When the reaction P=O + HCl → P(Cl)-OH of one molecule with one P=O bond in P2O5-SiO2 glass with an atomic ratio Si:P of 8:1 (model composition Si32P4O74) (at a representative 1.45 Å P=O bond, attack at the P of the PO₄ unit with bonds of 1.45, 1.55, 1.55 and 1.59 Å, double-bond O linked to 1 P) is calculated with rev-vdW-DF2 on r2SCAN+rVV10 geometries (remark: barely checked against measurements; the glass is a bond-switching model; probably about 0.2 eV too low, to judge by coupled cluster on molecules), the transition-state energy relative to the gas-phase molecule and pristine glass is 1.19 eV and the activation barrier ΔE‡ referenced to the molecule's most stable precursor state at the bond is 1.40 eV.
We ran detailed balance with unit sticking on RPBE//rev-vdW-DF2 on MoO2(acac)2 adsorbed on Mo(111) (acac: acetylacetonate) (remark: the same calculation in rev-vdW-DF2 missed its lab check on binding energies; some starts fell apart, so it may be short-lived) and found that its log10(k_d/s⁻¹) for desorption at 200 °C is -15.1, its log10(k_d/s⁻¹) for desorption at 300 °C is -8.5 and its log10(k_d/s⁻¹) for desorption at 400 °C is -3.9.
We ran PBEsol on HSE06 geometries on the Y–Y complex (Y(La)–Y(La)) in A-lanthanum oxide (charge -1, spin 1/2, about C1 symmetry, nucleus: La with 7 O at 2.31 to 2.74 Å, 3.97 Å from the atom with the most spin) (remark: the defect's images may have set the spin's place; the isotropic part lacks core polarization) and found that its ¹³⁹La isotropic hyperfine coupling constant is 14.1 MHz and its b(¹³⁹La) (A∥ = a_iso + 2b) is 0.36 MHz.
We ran HSE06 on r2SCAN geometries on an extra W atom in porous OSG (SiCOH) with CH3:Si = 2:3 (q = +1, midgap Fermi level, mean over the most stable site in each supercell) (remark: not checked against measurements; the glass is a bond-switching model) and found that its incorporation energy relative to an isolated W atom is -2.17 eV.
When a surface Zr atom (bonded to 6 O, and to F of the adsorbate; 1.5 Å below the adsorbate-free surface's top heavy atom; one of 2 alike) beside intact adsorbed SiF4 on hydroxylated monoclinic ZrO2 (-111) facet with 4.5 μ-OH groups per nm² (surface coverage 0.75 nm⁻²) is calculated with r2SCAN on r2SCAN+rVV10 geometries (remark: a bond of the surface opens), the ground-state Bader charge of Zr is 2.67 e, the Bader charge of Zr with the core hole (hole charge included) is 2.72 e and the highest minus lowest initial-state Zr 3d5/2 core-level shift (CLS) among like atoms is 0.09 eV.
When an H atom (neighbours Ga at 1.60 Å (which has 3 O), In at 2.17 Å (4 O); nearest O at 2.74 and 2.76 Å) at an O vacancy holding two H (charge +2; as one H on metal and a hydroxyl; the missing O was bonded to 1 In, 1 Ga and 1 Zn; nearest metals Ga at 1.7 Å, In at 2.3 Å, Zn at 2.4 Å, In at 3.3 Å and Zn at 3.4 Å) in amorphous In-Ga-Zn-O (In:Ga:Zn = 2:1:2) is calculated with LAK on r2SCAN geometries (remark: such values missed their lab check, which had only other elements; a learned potential made the glass), the ²H QCC (C_Q) is 0.078 MHz and the η_Q is 0.12.
We ran r2SCAN ΔSCF on r2SCAN+rVV10 geometries on an N atom (in C12H33N4Zr; bonded to 2 C and Zr, and to Ga of the surface) of reacted Zr(NEtMe)4 (turned into C12H33N4Zr (with H from the slab, on Ga and O)) on amorphous InGaZnO4 with 6.9 OH groups/nm² (surface coverage 0.43 nm⁻²) (remark: its lab check passed, but had no case like this; one small patch, and a learned potential made the glass; the surface is metastable, as it has a lower form; other products may be lower) and found that its N 1s core ionization energy (relative to the vacuum level of the surface with no adsorbate, calibrated using one experimental peak) is 402.98 eV.
We ran RPBE on r2SCAN geometries on interstitial Ga in MoC (space group P-6m2) (remark: not checked against measurements) and found that its solution energy of Ga relative to bulk Ga is 7.15 eV.
We ran r2SCAN+rVV10 on the reaction O-H* + SiMe3(NHSiMe3) + MeNH2 → O-SiMe3* + SiMe3(NH2) + MeNH2 (first ligand exchange) on α-cristobalite SiO2(101) at a hydroxyl coverage of 4.9 nm⁻² (one OH per silanol Si) (cell area 1.63 nm²) and found that its d(Si–O) of the new bond in the product is 1.66 angstrom.
When an N vacancy decorated with 2 H atoms in the interfacial region of Si3N4 on Si(001) (distance from interface 1 into the amorphous Si3N4: 0.3 Å) is calculated with TASK (remark: one site in one model; shallow levels aren't counted), the most stable defect charge state with the Fermi energy at the top of the silicon valence band is 1 e and the thermodynamically stable charge state for E_F at the Si CBM is -1 e.
We ran rev-vdW-DF2//r2SCAN+rVV10 on dicobalt hexacarbonyl tert-butylacetylene adsorbed on fluorinated bixbyite Y2O3(111), with 3.1 bridging F per nm² (coverage 0.52 per nm², intact) (remark: not checked against measurements; a bond of the surface opens) and found that its adsorption energy (negative if bound) is -1.18 eV.
We ran rev-vdW-DF2 on the surface step SiCl3OC(CH3)(CHC(CH3)(O))* → acac* + SiCl3* on the Sc/Si-terminated ScSi(010) surface (axes c < a < b) (acac: acetylacetonate) (remark: this method missed its lab check; the path may rise further; it probably has a faster way to split; only an estimate, as no saddle converged) and found that its transition-state energy referenced to the vapor-phase reactant is -3.30 eV.
We ran PBEsol on r2SCAN+rVV10 geometries on (0001)-oriented wurtzite Al0.75Y0.25N between short-circuited tantalum-terminated TaC(111) electrodes (8-cation-layer film, minority cations ordered in zigzag chains, NaCl-type TaC electrodes strained to the film's lattice, monodomain, sharp interfaces) (remark: the same calculation in r2SCAN+rVV10 missed its lab check; the electrode is strained by up to 6.2%; includes any change in the interface's bonding) and found that its ferroelectric modulation of the electron barrier height (polarisation away from minus towards the electrode) is -0.24 eV.
When a Si dangling bond (backed by two Si and one Ge, a model of the Pb1 centre) with added H near the interface of SiO2 on Si0.5Ge0.5(001) strained to Si (1.0 Å into the Si0.5Ge0.5 from interface 1) is calculated with HISS (remark: one site in one model; a lower structure may be missing; the same calculation in HSE06 missed its lab check), the energy released on binding a free H atom, with the defect in charge state 0 both before and after is 3.39 eV, the binding energy with respect to free atomic hydrogen (positive if favorable) for a Fermi level at the Si0.5Ge0.5 valence band edge is 3.39 eV, the H binding energy E_b (free-atom reference, positive if bound, E_F at Si0.5Ge0.5 midgap) is 3.39 eV and the H binding energy relative to the gas-phase atom (positive when bound, electron chemical potential at the Si0.5Ge0.5 CBM) is 3.23 eV.
We ran HSE06 on r2SCAN geometries on the metal with the most spin at an O vacancy holding one H (charge 0; with one electron trapped on metals) in amorphous In-Ga-Zn-O (In:Ga:Zn = 1:2:1) (remark: not checked against measurements; a learned potential made the glass; this method's Ga and In couplings were 30 to 70% too small in two measured radicals; the isotropic part lacks core polarization; such forms are almost never the stable ones; some sites may ionize in a larger cell) and found that its isotropic part of the ¹¹⁵In hyperfine tensor, mean over 10 sites where that is In is 4971 MHz, its minimum ¹¹⁵In a_iso across the 10 sites where that metal is indium is 2311 MHz, its Fermi-contact term of the ¹¹⁵In hyperfine interaction (highest value among 10 sites where that atom is In) is 8398 MHz and its 1σ of the ¹¹⁵In Fermi-contact hyperfine coupling across 10 sites where that is In is 2285 MHz.
When the surface reaction (CH3)3CNH2_ads → CH3C(CH2)(CH3)NH2_ads + H_ads on Ru(0001) with 5.9 × 10¹⁴ cm⁻² of preadsorbed CH3 (supercell area of 1.02 nm²) is calculated with rev-vdW-DF2, the length of the breaking C-H bond in the transition state is 1.54 angstrom, the absolute value of the transition-state imaginary frequency, frozen slab is 993 cm^-1, the Q_ads^TS (Bader, net) is -0.05 e and the ZPE difference between transition state and initial state is -0.17 eV.